DFT results

| formula | symmetry | theory | result |
|---|---|---|---|
| Pd grown at 540 K and 0.3 ML/s on Pd(100) under a strain of +2% | - | VASP (PBE) | surface diffusion barrier on terraces 0.761 eV; log₁₀ of the island density N in cm⁻² 12.09; seed-layer fraction not covered at 1 monolayers 10.9 %; fraction of atoms exchanged into the seed layer 0.0 % |
| rubidium magnesium chloride (RbMgCl3) | P6_3/mmc | r2SCAN+rVV10 | computed direct band gap 5.90 eV |